Computed values

Compound, Symmetry, Method, Remark, Formation energy [eV per atom], experimental value
Heusler LuNi2Sn, Fm-3m, LDA, -, -0.6, -
K2Te, Fm-3m, PET-OMAD-S (machine-learned potential), -, -1.0, -
TaNbSi2, P-6m2, r2SCAN, -, 0.1, -
Ga3P2As, P3m1, PBEsol, -, -0.4, -
tetragonal CaO3Zn2, I4/mmm, PBE, doubtful: it includes the strain energy of another functional's geometry, -1.8, -
tetragonal MoN3TiZr, I4mm, LDA, doubtful: it includes the strain energy of another functional's geometry, -1.6, -
tetragonal BePd2, I4/mmm, PBEsol, -, -0.5, -
rhombohedral BrKO3, R3m, LAK, doubtful: it includes the strain energy of another functional's geometry, -0.8, formation enthalpy = -360.2 kJ/mol (298 K)
VMoN2, P-6m2, PET-OMAD-S (machine-learned potential), -, -1.0, -
rhombohedral B6Sc2Zr, R-3m, LDA, -, -1.0, -
tetragonal Ag2Sc, I4/mmm, PBE, -, -0.3, -
cubic Ag2Sn, Fm-3m, r2SCAN+D3(BJ)-ATM, -, 0.2, -